Calculated properties

amorphous-phase InGaZnO<sub>4</sub>, Zn atom (bonded to 4 O; 3.23 Å from the defect) at interstitial H (charge +1; as a hydroxyl; nearest metals Zn at 2.3 Å, Ga at 2.4 Å, Zn at 2.8 Å, In at 3.0 Å and Ga at 3.1 Å); r²SCAN (remark: not checked against measurements; a learned potential made the glass; the structure isn't a minimum in HSE06; includes a lasting rearrangement of the glass; without the cell's charged background, about 0.2 eV higher per unit of positive charge; with the core hole its sign may differ); initial-state Zn 1s core-level shift (CLS) from the mean Zn binding energy in the defect-free film: 0.16 eV; change in the atom's initial-state Zn 1s binding energy on introducing the defect: 0.14 eV